Computed values

## LiNi3AlO5 (space group Cm)
r2SCAN+U results
largest site-resolved magnetic moment: 1.66 μB
magnetization: 0.00 T
energy by which FM order is favored over the best competing order: -64 meV per magnetic atom

## Na2PtS2 (space group Cmc2_1), light: 405, lifetime: 1, gap: G0W0, bands: semilocal
G0W0@r2SCAN, with r2SCAN's spin-orbit correction results
calculated bandgap of the PV cell absorber: 2.62 eV

## CuGaTe4Zn2 (space group I-42m)
r2SCAN+rVV10 results
calculated Eg: 1.18 eV

## CaO6RuSrY (space group P2_1)
r2SCAN meta-GGA results
calculated Eg: 1.17 eV

## Co3PdN (space group Pm-3m)
r2SCAN meta-GGA results
theoretical density: 9.06 g cm⁻³
E_compound − E_competing phases: -8 meV atom⁻¹
cohesive energy per atom: 4.63 eV per atom
D(EF): 0.77 per eV per atom

## CaGe2La (space group Amm2)
derived from r2SCAN and from the RPA on formation and cohesion (on r2SCAN's orbitals) results
RPA formation energy minus that of the density functional: 0.091 eV per atom

## MoOsTa2 (space group F-43m)
r2SCAN meta-GGA results
bulk elastic modulus: 273 GPa

## Fe2(C2O4)(HPO4)2·2H2O (space group P-1)
r2SCAN+U+rVV10 results
shear elastic modulus: 23 GPa
modulus of elasticity: 60 GPa

## B3Nb2 (space group Cmcm)
r2SCAN meta-GGA results
theoretical density: 7.18 g cm⁻³
E_compound − E_competing phases: -7 meV atom⁻¹
cohesive energy per atom: 7.08 eV per atom
D(EF): 0.27 per eV per atom

## CsPt2S3 (space group R-3m)
r2SCAN+rVV10 results
theoretical density: 6.80 g cm⁻³
E_compound − E_competing phases: -51 meV atom⁻¹
cohesive energy per atom: 4.53 eV per atom

## GaMg14Zn (space group P-6m2)
r2SCAN meta-GGA results
magnetization M: 0.00 μB/atom

## MnFe3Si8 (space group P4/mmm)
r2SCAN meta-GGA results
theoretical density: 4.99 g cm⁻³
E_compound − E_competing phases: 67 meV atom⁻¹
cohesive energy per atom: 4.75 eV per atom
D(EF): 0.33 per eV per atom

## ZnMnO3 (space group R-3)
HSE06 hybrid DFT results
calculated minimum direct band gap: 3.51 eV
theoretical density: 5.73 g cm⁻³
E_compound − E_competing phases: 18 meV atom⁻¹

## CoFe3 (space group P4/mmm), (221) facet
r2SCAN meta-GGA results
surface energy γ: 2.80 J/m2

## Mg4O5V (space group R-3m)
r2SCAN+U results
largest site-resolved magnetic moment: 2.17 μB
magnetization: 0.00 T
energy by which FM order is favored over the best competing order: -284 meV per magnetic atom

## Co3Si (space group P63/mmc), (30-31) surface
r2SCAN meta-GGA results
work function Φ: 4.62 eV

## IrO4Sc (space group P2_1/c)
r2SCAN meta-GGA results
largest site-resolved magnetic moment: 0.68 μB
magnetization: 0.00 T
energy by which FM order is favored over the best competing order: -47 meV per magnetic atom

## K2HgSiTe4 (space group I-42m)
HSE06 hybrid DFT results
calculated minimum direct band gap: 1.48 eV

## CaMg2P2 (space group P-3m1)
HSE06 hybrid DFT results
calculated minimum direct band gap: 3.19 eV

## As4S (space group Pmma)
r2SCAN meta-GGA results
shear elastic modulus: 12 GPa
modulus of elasticity: 29 GPa

## N7Si4SrY (space group P6_3mc)
r2SCAN meta-GGA results
shear elastic modulus: 112 GPa
modulus of elasticity: 280 GPa

## CrCuO6Te (space group P4_2nm)
r2SCAN+U results
E(lowest non-altermagnetic order) − E(lowest altermagnetic order): -36.7 meV per magnetic atom

## Cu2HgS2Se2Si (space group C2)
r2SCAN+rVV10 results
formation energy: -0.42 eV per atom

## KMo2(P2O7)2 (space group P-1)
r2SCAN+U results
formation energy: -2.42 eV per atom